[ωB97M-V/SMD//B3LYP-D4] the aqueous cleavage of the Ge-Ge bond of GeH2(GeH3)-GeH3 (a cluster model of germanium) by OH⁻ with N(CH3)4⁺, 3 further explicit waters, etchant at 1 mol/L, its parts already together, direct path with no adduct (remark: this method missed its lab check; no saddle was found, so a constrained structure stands in for it): Gibbs energy of the first transition state relative to the separated reactants (Ge-O forms, Ge-Ge breaks and H transfer, 25 °C) = 81.0 kJ/mol
[r2SCAN-D4/SMD//B3LYP-D4] wet-chemical oxidation of the germanium–silicon bond in GeHF2–SiH3 (SiGe cluster model) by aqueous peracetic acid, extra explicit H2O: 3, etchant: 1 mol/L, reaction type: multistep oxidation (remark: this method missed its lab check; in ωB97M-V/SMD it lies below a neighboring minimum, so is no barrier from that side): Gibbs energy of the first transition state relative to the separated reactants (Si-O forms and H transfer, 25 °C) = 56.5 kJ/mol
[ωB97M-V/SMD//B3LYP-D4] H3PO4-assisted Si(NH2)2(OH)-NHSiH3 + H2O reaction (aqueous Si–N cleavage, silicon nitride cluster model), associative pathway, 3 additional explicit waters, etchant concentration 1 mol/L (remark: this method missed its lab check; the vibrations don't confirm a saddle): Gibbs energy of the first transition state relative to the separated reactants (Si-O forms, 25 °C) = 14.4 kJ/mol
[LC-ωPBE-D3(BJ)/SMD//B3LYP-D4] the aqueous oxidation of the Ge-Si bond of Ge(SiH3)(OH)2-SiH3 (a cluster model of SiGe) by H2O2, 4 further explicit waters, etchant at 1 mol/L, multistep oxidation (remark: this method missed its lab check; in ωB97M-V/SMD it lies below a neighboring minimum, so is no barrier from that side): Gibbs energy of the first transition state relative to the separated reactants (Si-O forms and 2 H transfers, 25 °C) = 76.5 kJ/mol
[ωB97M-V/C-PCM//B3LYP-D4] aqueous hydrolysis of the silicon–nitrogen bond by H2O in silicon nitride modeled as the Si(NH2)F2-NH2 cluster, associative route in pure H₂O, 3 explicit waters in addition to the reactants (remark: this method missed its lab check; in ωB97M-V/SMD it lies below a neighboring minimum, so is no barrier from that side): Gibbs energy of the first transition state relative to the separated reactants (Si-O forms, 25 °C) = 36.4 kJ/mol, Gibbs energy of the second transition state relative to the separated reactants (H transfer, 25 °C) = 41.2 kJ/mol, Gibbs energy of the third transition state relative to the separated reactants (2 H transfers, 25 °C) = 41.0 kJ/mol
[ωB97M-V/SMD//B3LYP-D4] aqueous cleavage of the Si-O bond of Si(OH)3-OSi(OH)3 (a cluster model of SiO2) by water (helped by NH4⁺), associative pathway, 3 additional explicit waters, etchant concentration 1 mol/L (remark: this method missed its lab check; in ωB97M-V/SMD it lies below a neighboring minimum, so is no barrier from that side): Gibbs energy of the first transition state relative to the separated reactants (Si-O forms, 25 °C) = 58.8 kJ/mol, Gibbs energy of the second transition state relative to the separated reactants (H transfer, 25 °C) = 73.9 kJ/mol
[PBE0-D3(BJ)/SMD//B3LYP-D4] the aqueous cleavage of the Si-Ge bond of SiH2(OH)-GeH3 (a cluster model of SiGe) by water, 3 further explicit waters, in pure water, associative path (remark: this method missed its lab check; in ωB97M-V/SMD it lies below a neighboring minimum, so is no barrier from that side): Gibbs energy of the first transition state relative to the separated reactants (Si-O forms and 2 H transfers, 25 °C) = 73.7 kJ/mol, Gibbs energy of the second transition state relative to the separated reactants (Si-Ge breaks, 25 °C) = 80.4 kJ/mol
[LC-ωPBE-D3(BJ)/SMD//B3LYP-D4] wet-chemical oxidation of the Ge–Ge bond in the germanium model GeH(GeH3)F-GeH3 with aqueous H2O2 as the oxidant, extra explicit H2O: 3, etchant: 1 mol/L, reaction type: multistep oxidation (remark: this method missed its lab check; in ωB97M-V/SMD it lies below a neighboring minimum, so is no barrier from that side): Gibbs energy of the first transition state relative to the separated reactants (Ge-O forms and 2 H transfers, 25 °C) = 66.8 kJ/mol